First-principles data

Calculations on an O atom (bonded to 1 In, 1 Ga and 1 Zn at 1.81 to 2.09 Å) in underdense amorphous InGaZnO₄ of density 4.75 g/cm³ (defect-free, quenched sample 6) with r2SCAN with semicore states (remark: such values missed their lab check; a learned potential made the glass) yield a ¹⁷O NMR quadrupolar coupling parameter C_Q of 4.51 MHz.